| formula | space group | method | average volume per atom [Å3/atom] |
|---|---|---|---|
| NiSi2S5 | P63/mmc | r2SCAN+rVV10 | 19.1 |